Task: estimate the r2SCAN meta-GGA result for W3Sn (No. 223).
Answer: lattice constant a 5.117 angstrom, D_calc 16.61 g/cm^3, ⟨d_NN⟩ 2.634 angstrom and average bond length from Sn to its 12 closest atoms 2.861 angstrom